Simulation summary

A thin film exposing the (001) face of Al2LaRh (thickness t ≈ 11 Å (ordered-cell indices)) was studied in mTASK, where its vacuum work function equals 3.7 eV.
Within PBEsol, a (100)-oriented surface of AgAu2 (Pnma, no. 62) (5.8 Å thick layer) (remark: doubtful: the k-mesh, or the interpolation on it, may be too coarse) is found to have a vacuum work function of 4.8 eV.
A (010)-oriented surface of AuCa2Pt (Amm2, no. 38) (3.9 Å thick layer) was studied in MS-PBEl, where its vacuum work function equals 2.5 eV.
A (001)-oriented surface of Au3CuIn (Pmmn, no. 59) (15.6 Å thick layer) was studied in HISS, where its vacuum work function equals 4.1 eV.